BaAg6P2 (space group P4/mmm), K at the Ba position (KBa), 1 in 4; hybrid DFT (HSE06); density of states within about 0.4 eV of the Fermi level: 0.236 states/eV per atom
VGa2Al8 (space group P-1), Tl at the Ga position (Tl_Ga), 1 in 6; DFT (PBEsol); density of states within about 0.4 eV of the Fermi level: 0.436 states/eV per atom
TaNiSi (space group Pnma), neutral Si-on-Ni antisite, 24-atom cell; DFT (r2SCAN); density of states within about 0.4 eV of the Fermi level: 0.405 states/eV per atom
La3Rh9B2Ge (space group P-3m1), neutral Rh vacancy (14-fold site), 30-atom cell; DFT (r2SCAN); density of states within about 0.4 eV of the Fermi level: 0.470 states/eV per atom
Cr5B2Ge (space group I4/mcm); DFT (r2SCAN); density of states within about 0.4 eV of the Fermi level: 0.961 states/eV per atom
Sc5Al3 (space group C2/m); DFT (PBEsol) (remark: doubtful: it relaxed to a cell whose proportions differ from the given one's by over 8%); density of states within about 0.4 eV of the Fermi level: 1.039 states/eV per atom
WMo2Al (space group P4_2/mmc), Re at the W position (ReW), 1 in 8; hybrid DFT (HSE06); density of states within about 0.4 eV of the Fermi level: 0.367 states/eV per atom
La2Ir4RhGe3 (space group C222); DFT (r2SCAN); density of states within about 0.4 eV of the Fermi level: 0.542 states/eV per atom